{"compound": "BaMgRuP", "space_group": "P4/nmm, tetragonal", "method": "r²SCAN+rVV10", "Ba-5d N(EF) per eV per Ba atom": 0.56, "Ru-4d N(EF) per eV per Ru atom": 0.35, "P-3p N(EF) per eV per P atom": 0.12}
{"compound": "Mg8Pd", "space_group": "I4/mmm", "method": "r2SCAN", "Pd-4d N(EF) per eV per Pd atom": 0.10}
{"compound": "NiPd7Pt4", "space_group": "P-3m1", "method": "r2SCAN", "Ni-3d N(EF) per eV per Ni atom": 0.37, "Pd-4d N(EF) per eV per Pd atom": 1.34, "Pt-5d N(EF) per eV per Pt atom": 1.35}
{"compound": "Ca2PdGe2", "space_group": "C2/m, monoclinic", "method": "r2SCAN", "Ca-3d N(EF) per eV per Ca atom": 0.24, "Pd-4d N(EF) per eV per Pd atom": 0.24, "Ge-4s N(EF) per eV per Ge atom": 0.019, "Ge-4p N(EF) per eV per Ge atom": 0.44}
{"compound": "Sc3Ir4In", "space_group": "R-3m, rhombohedral", "method": "r2SCAN", "Sc-3d N(EF) per eV per Sc atom": 0.025, "Ir-5d N(EF) per eV per Ir atom": 0.019, "In-5s N(EF) per eV per In atom": 0.002, "In-5p N(EF) per eV per In atom": 0.061}
{"compound": "Ca2LaS3", "space_group": "Immm, orthorhombic", "method": "r2SCAN", "Ca-3d N(EF) per eV per Ca atom": 0.28, "La-5d N(EF) per eV per La atom": 1.00, "La-4f N(EF) per eV per La atom": 0.11, "S-3p N(EF) per eV per S atom": 0.042}
{"compound": "ScNbRh6", "space_group": "P-6m2, hexagonal", "method": "r2SCAN", "Sc-3d N(EF) per eV per Sc atom": 0.37, "Nb-4d N(EF) per eV per Nb atom": 0.50, "Rh-4d N(EF) per eV per Rh atom": 0.61}
{"compound": "L12 ScAl3", "space_group": "Pm-3m", "method": "r2SCAN", "Sc-3d N(EF) per eV per Sc atom": 0.51, "Al-3p N(EF) per eV per Al atom": 0.17}
{"compound": "Mo12PtSi3", "space_group": "Pmmm, orthorhombic", "method": "r2SCAN", "Mo-4d N(EF) per eV per Mo atom": 0.49, "Pt-5d N(EF) per eV per Pt atom": 0.39, "Si-3p N(EF) per eV per Si atom": 0.11}
{"compound": "Eu2FeVO6", "space_group": "P2_1/c, monoclinic", "method": "r²SCAN+U", "Eu-5d N(EF) per eV per Eu atom": 0.033, "Eu-4f N(EF) per eV per Eu atom": 4.09, "Fe-3d N(EF) per eV per Fe atom": 0.23, "V-3d N(EF) per eV per V atom": 0.52, "O-2p N(EF) per eV per O atom": 0.096}
{"compound": "La6Ir2Te3Se", "space_group": "C2/m, monoclinic", "method": "r²SCAN+rVV10", "La-5d N(EF) per eV per La atom": 0.63, "La-4f N(EF) per eV per La atom": 0.071, "Ir-5d N(EF) per eV per Ir atom": 0.075, "Te-5s N(EF) per eV per Te atom": 0.007, "Te-5p N(EF) per eV per Te atom": 0.13, "Se-4p N(EF) per eV per Se atom": 0.032}
{"compound": "CrP2", "space_group": "C2/m, monoclinic", "method": "r2SCAN", "Cr-3d N(EF) per eV per Cr atom": 0.43, "P-3p N(EF) per eV per P atom": 0.062}
{"compound": "FrYCuS3", "space_group": "Cmcm, orthorhombic", "method": "r²SCAN+rVV10", "Y-4d N(EF) per eV per Y atom": 0.043, "Cu-3d N(EF) per eV per Cu atom": 0.73, "S-3p N(EF) per eV per S atom": 0.44}
{"compound": "NaW2O2Br6", "space_group": "Imm2", "method": "r²SCAN+U+rVV10", "W-5d N(EF) per eV per W atom": 0.33, "O-2p N(EF) per eV per O atom": 0.083, "Br-4p N(EF) per eV per Br atom": 0.038}
{"compound": "Mn3FeNi12", "space_group": "P4/mmm", "method": "r2SCAN", "Mn-3d N(EF) per eV per Mn atom": 0.14, "Fe-3d N(EF) per eV per Fe atom": 0.13, "Ni-3d N(EF) per eV per Ni atom": 0.38}
{"compound": "Nb2Cu", "space_group": "P4/nmm, tetragonal", "method": "r2SCAN", "Nb-4d N(EF) per eV per Nb atom": 0.82, "Cu-3d N(EF) per eV per Cu atom": 0.089}
{"compound": "SrLa4Se5", "space_group": "C2/m, monoclinic", "method": "r²SCAN+rVV10", "Sr-4d N(EF) per eV per Sr atom": 0.30, "La-5d N(EF) per eV per La atom": 0.84, "La-4f N(EF) per eV per La atom": 0.20, "Se-4p N(EF) per eV per Se atom": 0.056}
{"compound": "DyRu2P2", "space_group": "I4/mmm, tetragonal", "method": "r2SCAN", "Dy-5d N(EF) per eV per Dy atom": 0.42, "Ru-4d N(EF) per eV per Ru atom": 0.46, "P-3p N(EF) per eV per P atom": 0.13}
{"compound": "RhPt3Sb4", "space_group": "P2/m, monoclinic", "method": "r2SCAN", "Rh-4d N(EF) per eV per Rh atom": 0.50, "Pt-5d N(EF) per eV per Pt atom": 0.28, "Sb-5s N(EF) per eV per Sb atom": 0.084, "Sb-5p N(EF) per eV per Sb atom": 0.35}
{"compound": "ordered Hf0.4Zr0.6", "space_group": "C2/c, monoclinic", "method": "r2SCAN", "Hf-5d N(EF) per eV per Hf atom": 0.59, "Zr-4d N(EF) per eV per Zr atom": 0.65}
{"compound": "Sc4CoRhCu2", "space_group": "R-3m, rhombohedral", "method": "r2SCAN", "Sc-3d N(EF) per eV per Sc atom": 0.65, "Co-3d N(EF) per eV per Co atom": 0.34, "Rh-4d N(EF) per eV per Rh atom": 0.18, "Cu-3d N(EF) per eV per Cu atom": 0.14}
{"compound": "TaFeCoZn", "space_group": "F-43m, cubic", "method": "r2SCAN", "Ta-5d N(EF) per eV per Ta atom": 0.23, "Fe-3d N(EF) per eV per Fe atom": 0.76, "Co-3d N(EF) per eV per Co atom": 0.38, "Zn-3d N(EF) per eV per Zn atom": 0.017}
{"compound": "Mg2CoGe", "space_group": "P6_3/mmc, hexagonal", "method": "r2SCAN", "Co-3d N(EF) per eV per Co atom": 0.61, "Ge-4s N(EF) per eV per Ge atom": 0.027, "Ge-4p N(EF) per eV per Ge atom": 0.27}
{"compound": "Y6PtIn2", "space_group": "P-62m, hexagonal", "method": "r2SCAN", "Y-4d N(EF) per eV per Y atom": 0.73, "Pt-5d N(EF) per eV per Pt atom": 0.12, "In-5s N(EF) per eV per In atom": 0.018, "In-5p N(EF) per eV per In atom": 0.37}